With RPBE+D3, we obtain for In substituting for Cd in zinc-blende CdTe (F-43m) (1 in 16) (remark: doubtful) a net μ_spin per cell of 0.482 μ_B and a maximum spin magnetic moment on a single atom of 0.080 μ_B.

Calculations on nitrogen on the sulfur site in trigonal ordered SnS0.5Se1.5 (P3m1, No. 156) (1-in-4 replacement) with DFT (LDA) (remark: doubtful) yield a net μ_spin per cell of 0.060 μ_B and a maximum spin magnetic moment on a single atom of 0.028 μ_B.

With DFT-PBEsol, we obtain for germanium on the boron site (site 1 of 2) in triclinic LaB2O4Cl (P-1, No. 2) (1-in-8 replacement) a net μ_spin per cell of 1 μ_B and a maximum spin magnetic moment on a single atom of 0.130 μ_B.

Calculations on neutral hydrogen at an interstitial site in ReO3-type aluminum fluoride (32-atom simulation cell) with DFT-r2SCAN yield a net μ_spin per cell of 1 μ_B and a maximum spin magnetic moment on a single atom of 0.394 μ_B.

With r2SCAN+rVV10, we obtain for nitrogen on the sulfur site (site 1 of 3) in trigonal titanium lead sulfide (TiPb2S6) (P-3m1, No. 164) (x_N = 16.7%) a net μ_spin per cell of 0.997 μ_B and a maximum spin magnetic moment on a single atom of 0.504 μ_B.

Calculations on a neutral nitrogen vacancy defect (site 2 of 6) in trigonal indium gallium aluminum nitride (InGa4AlN6) (P3m1, No. 156) (36-atom simulation cell) with PBEsol+D3 (remark: doubtful) yield a net μ_spin per cell of 0.125 μ_B and a maximum spin magnetic moment on a single atom of 0.024 μ_B.

Calculations on niobium on the tin site (site 2 of 2) in trigonal SnSSe (P3m1, No. 156) (x_Nb = 25%) with DFT (LDA) (remark: doubtful) yield a net μ_spin per cell of 0.008 μ_B and a maximum spin magnetic moment on a single atom of 0.004 μ_B.

Calculations on a neutral B vacancy in BNbO4 (I41/amd) (36-atom cell) with DFT-r2SCAN (remark: doubtful: the moment doesn't fit the electron count, so bands are partly filled on this k-mesh) yield a net μ_spin per cell of 2.893 μ_B and a maximum spin magnetic moment on a single atom of 0.499 μ_B.

Calculations on a neutral sulfur vacancy defect (site 2 of 2) in orthorhombic NiGaS2Br2 (Pmm2, No. 25) (24-atom simulation cell) with HSE03 yield a net μ_spin per cell of 4 μ_B and a maximum spin magnetic moment on a single atom of 1.450 μ_B.

With HSE06+D3(BJ), we obtain for a neutral aluminum-on-arsenic antisite defect (site 3 of 4) in rhombohedral gallium aluminum arsenide (Ga5AlAs6) (R3, No. 146) (48-atom simulation cell) (remark: doubtful) a net μ_spin per cell of 2 μ_B.

Calculations on a neutral aluminum vacancy defect in trigonal ordered In0.5Al0.5P0.5Sb0.5 (P3m1, No. 156) (36-atom simulation cell) with DFT-PBEsol (remark: doubtful) yield a net μ_spin per cell of 0.373 μ_B and a maximum spin magnetic moment on a single atom of 0.036 μ_B.

With DFT (LDA), we obtain for chlorine on the oxygen site (site 1 of 4) in monoclinic aluminum tantalate (C2/m, No. 12) (1-in-24 replacement) a net μ_spin per cell of 1 μ_B and a maximum spin magnetic moment on a single atom of 0.351 μ_B.

Calculations on a neutral Ti-on-Mg antisite (site 1 of 2) in Mg2TiGeO6 (R3) (40-atom cell) with DFT-PBEsol yield a net μ_spin per cell of 2.001 μ_B and a maximum spin magnetic moment on a single atom of 0.752 μ_B.

With r2SCAN+rVV10, we obtain for a neutral gold vacancy defect in monoclinic Fe2Ni2AuCu intermetallic (Pm, No. 6) (36-atom simulation cell) (remark: doubtful) a net μ_spin per cell of 43.87 μ_B.

With DFT-PBE, we obtain for a neutral arsenic vacancy defect (site 3 of 3) in monoclinic ordered AlP0.2As0.6Sb0.2 (Cm, No. 8) (30-atom simulation cell) (remark: doubtful) a net μ_spin per cell of 0.090 μ_B and a maximum spin magnetic moment on a single atom of 0.013 μ_B.

With rev-vdW-DF2, we obtain for a neutral selenium vacancy defect (next to 3 Ti) in trigonal TiSnS2Se2 (P3m1, No. 156) (24-atom simulation cell) (remark: doubtful) a net μ_spin per cell of 1.98 μ_B and a maximum spin magnetic moment on a single atom of 0.521 μ_B.

With DFT-PBE, we obtain for carbon on the nitrogen site (next to 6 In) in trigonal scandium indium yttrium nitride (ScInYN3) (P-3m1, No. 164) (x_C = 5.56%) (remark: doubtful: the moment doesn't fit the electron count, so bands are partly filled on this k-mesh) a net μ_spin per cell of 0.876 μ_B and a maximum spin magnetic moment on a single atom of 0.289 μ_B.

With LAK, we obtain for germanium on the gallium site in rhombohedral chromium gallium oxide (CrGaO3) (R3c, No. 161) (x_Ge = 25%) a net μ_spin per cell of 12.99 μ_B and a maximum spin magnetic moment on a single atom of 3.224 μ_B.

Calculations on indium on the lead site in galena (lead sulfide) (x_In = 6.25%) with DFT-PBE (remark: doubtful) yield a net μ_spin per cell of 0.496 μ_B and a maximum spin magnetic moment on a single atom of 0.127 μ_B.

With DFT (LDA), we obtain for Al substituting for Si (next to 4 Si) in GeSi2 (P3m1) (1 in 16) (remark: doubtful) a net μ_spin per cell of 0.000 μ_B and a maximum spin magnetic moment on a single atom of 0.000 μ_B.

With DFT (LDA), we obtain for iodine on the selenium site (site 1 of 2) in trigonal ordered GaSe0.5S0.5 (P3m1, No. 156) (1-in-8 replacement) (remark: doubtful: the moment doesn't fit the electron count, so bands are partly filled on this k-mesh) a net μ_spin per cell of 0.587 μ_B and a maximum spin magnetic moment on a single atom of 0.040 μ_B.

Calculations on germanium on the antimony site in trigonal In2AlAs2Sb (P3m1, No. 156) (1-in-4 replacement) with DFT (LDA) (remark: doubtful) yield a net μ_spin per cell of 0.001 μ_B and a maximum spin magnetic moment on a single atom of 0.000 μ_B.

With WC, we obtain for a neutral gallium-on-phosphorus antisite defect (site 1 of 2) in rhombohedral ordered GaP0.5As0.5 (R3m, No. 160) (32-atom simulation cell) (remark: doubtful) a net μ_spin per cell of 0.000 μ_B.

With DFT (LDA), we obtain for a neutral tin vacancy defect (site 3 of 4) in orthorhombic ordered Sn0.5Si0.375Ge0.125O2 (Imm2, No. 44) (24-atom simulation cell) (remark: doubtful: the moment doesn't fit the electron count, so bands are partly filled on this k-mesh) a net μ_spin per cell of 3.796 μ_B and a maximum spin magnetic moment on a single atom of 0.457 μ_B.

Calculations on a neutral magnesium vacancy defect in cubic ordered Mg0.75Zn0.25O (Pm-3m, No. 221) (32-atom simulation cell) with RPBE (remark: doubtful: the moment doesn't fit the electron count, so bands are partly filled on this k-mesh) yield a net μ_spin per cell of 1.034 μ_B and a maximum spin magnetic moment on a single atom of 0.068 μ_B.

Calculations on tellurium on the chlorine site in tetragonal cesium silver yttrium chloride (Cs2AgYCl6) (I4/mmm, No. 139) (1-in-18 replacement) with DFT-PBE yield a net μ_spin per cell of 1 μ_B and a maximum spin magnetic moment on a single atom of 0.896 μ_B.

With DFT-PBEsol, we obtain for a neutral N vacancy (site 1 of 6) in InGa5N6 (Cm) (36-atom cell) (remark: doubtful) a net μ_spin per cell of 0.330 μ_B and a maximum spin magnetic moment on a single atom of 0.044 μ_B.

Calculations on silicon on the arsenic site in orthorhombic In3P2As (Imm2, No. 44) (x_Si = 11.1%) with DFT-PBEsol (remark: doubtful) yield a net μ_spin per cell of 0.215 μ_B and a maximum spin magnetic moment on a single atom of 0.026 μ_B.

With mBJ, we obtain for Ga substituting for Sn (4-fold site) in Sn3N4 (I41/amd) (1 in 12) a net μ_spin per cell of 1 μ_B and a maximum spin magnetic moment on a single atom of 0.129 μ_B.

Calculations on a neutral Cl vacancy (site 2 of 3) in Cs6Cl5Br (Cmmm) (24-atom cell) with PBE+D3(BJ) yield a net μ_spin per cell of 1.008 μ_B and a maximum spin magnetic moment on a single atom of 0.012 μ_B.

Calculations on the neutral phosphorus self-interstitial in monoclinic gallium phosphide (C2/m, No. 12) (36-atom supercell at -1% (11-20) epitaxial strain) with DFT (LDA) (remark: doubtful) yield a net μ_spin per cell of 0.238 μ_B and a maximum spin magnetic moment on a single atom of 0.026 μ_B.

With DFT-PBE, we obtain for a neutral In vacancy in zinc-blende InP (F-43m) (32-atom cell) (remark: doubtful: the moment doesn't fit the electron count, so bands are partly filled on this k-mesh) a net μ_spin per cell of 1.889 μ_B and a maximum spin magnetic moment on a single atom of 0.130 μ_B.